Simulation summary

According to r²SCAN+rVV10, a (001)-oriented C49 ZrSi₂ surface (3.7 Å thick film) (remark: doubtful) has an average DOS within approximately ±0.2 eV of the Fermi level of 0.520 states/eV per atom.
According to GGA-PBEsol, a (100)-oriented FeB-type TiSi surface [Pnma, no. 62] (9.8 Å thick film) has an average DOS within approximately ±0.2 eV of the Fermi level of 0.574 states/eV per atom.
At the r²SCAN+rVV10 level, SnGeCSi₉ [Cm, no. 8] shows an average DOS within approximately ±0.4 eV of the Fermi level of 0.090 states/eV per atom.
According to LDA, a Pb-for-Ga substitution (next to 1 In and 3 Se) in InGa₃Se₂S₂ [P3m1, no. 156] (1-in-12 replacement) (remark: doubtful: the moment doesn't fit the electron count, so bands are partly filled on this k-mesh) has a total spin moment ms of the cell of 0.556 Bohr magnetons and a largest on-site spin moment of 0.076 Bohr magnetons.